Calculated properties

compound  symmetry  system  method  remark  isotropic ⁶⁹Ga hyperfine coupling a [MHz]  axial ⁶⁹Ga hyperfine coupling b (A∥ = a + 2b) [MHz]
wurtzite GaN  P63mc  Li on Ga's site next to interstitial Li, charge 0, spin 1/2, about Cs symmetry, nucleus: Ga with 4 N at 1.91 to 1.97 Å and 1 Li at 2.62 Å, 1.97 Å from the atom with the most spin, mean of 2 alike  PBEsol on HSE06 geometries  the isotropic part lacks core polarization  -57.2  2.05